First-principles data

transition-state theory on ωB97M-V//r2SCAN+rVV10 predicts that the reaction O-H* + MoO2Cl2 → O-MoO2Cl* + HCl at a full inhibitor layer of butyltrihydroxysilane (bound by Si(nBu)(OH)3 + H* → SiC4H11O2* + H2O; 2.8 per nm²) on amorphous SiO<sub>2</sub> with 4.1 OH per 100 Å² of surface (1.45 nm² cell, gas at 10 Pa) (remark: not checked against measurements; an unconfirmed saddle; one patch of a glass that a learned potential made; the slab has a lower form; with estimated vibrations) has a log10 of the rate constant from the adsorbed state in s⁻¹ at 400 °C of 3.1.